DFT results

Formula & Space group & Case & expt. & Theory & Result \\
\hline
LiMg$_{14}$Zr & Amm2 & - & - & PBEsol & calculated VBM–CBM gap 0.00 eV \\
PAsO$_{4}$ & Pnma & (001) biaxial strain, ε$_{∥}$ = -2.4%, ε$_{⊥}$ = 0 & - & rev-vdW-DF2 & electron effective mass 1.10 m_0 \\
ZrNbN2 & Imma & +0.5% uniaxial strain along [100] & - & PBEsol & mean atomic volume 11.1 Å³/atom \\
SnPtS3Se & - & sheet, +6% uniaxial strain along a shortest lattice vector & - & PBE0@PBE & calculated lowest direct bandgap 2.962 eV \\
In2TeSe & P-6m2 & +3% biaxial strain in the (0001) plane & - & rev-vdW-DF2 & mean atomic volume 34.4 Å³/atom \\
InGaAlAs$_{3}$ & P3m1 & - & - & r2SCAN+D3(BJ) & θ$_{D}$^el 316.6 K \\
ordered Ge$_{0.5}$Si$_{0.5}$O$_{2}$ & Cmmm & +1.6% uniaxial strain parallel to [100] & - & PBE & direction-averaged hole mass m$_{h}$ (harmonic mean) 1.317 m_0 \\
In$_{2}$CS & R3m & biaxial ε$_{∥}$ = -1%, (0001) plane & - & PBEsol & mean atomic volume 20.3 Å³/atom \\
fluorite-type SnO$_{2}$ & - & - & SnO2 (phase not stated): band gap 3.5 eV (approximate value, undoped n-type) & WC & calculated VBM–CBM gap 0.00 eV \\
HfNb$_{2}$CN$_{2}$ & P-3m1 & - & - & PET-OMat-S (machine-learned potential) & mean atomic volume 11.5 Å³/atom \\
Mg$_{7}$SeTe$_{6}$ & R-3m & - & - & PBE & calculated VBM–CBM gap 0.43 eV \\
Y$_{12}$Co$_{6}$Pb & Im-3 & - & - & PBE & E$_{form}$ -0.27 eV atom⁻¹ \\